With r2SCAN+rVV10, we obtain for CsOsCl₆ in No. 166 a field gradient Vzz (Os) of 1.16 ×10²¹ V/m² and a field gradient's asymmetry (Os) of 0.00.
With DFT-r2SCAN, we obtain for TiCoIn in No. 63 a mean spins by Hirshfeld partitioning (Co) of 0.85 μB.
Calculations on Ca₂Ir₃Sn in No. 166 with DFT-r2SCAN yield a quadrupole coupling size (Ir) of 442 MHz and a highest NQR line (Ir) of 222 MHz.
Calculations on Zr₄FePt in No. 97 with DFT-r2SCAN yield a field gradient Vzz (Fe) of -0.86 ×10²¹ V/m².